DFT results

* fluorine-on-oxygen substitutional defect in InGaZnO4 (amorphous, low density, 5.53 g/cm³), on O site, pre-defect bond distances 1.98 Å to Zn and 2.15/2.40/2.40 Å to In: HSE06 (relaxed in HSE06) (remark: a learned potential made the glass; not checked against measurements; one site in one model) (1+/1-) thermodynamic transition level below the conduction band edge -0.61 eV